gadolinium and tantalum co-doped tetragonal-phase Hf0.5Zr0.5O2 (P42/nmc), at 3.12% and 3.12% of cation sites, respectively, stress-free, one quasi-random Hf15Zr15GdTaO64 cell
functional: DFT-HSE06
remark: not checked against measurements; 4f levels left out
calculated band gap (counting any defect levels): 5.66 eV

perovskite NaTaO3, (001) film at -2% biaxial strain, space group Pnma
functional: DD-PBE0 on r2SCAN+rVV10 geometries
remark: not checked against measurements
calculated band gap: 4.48 eV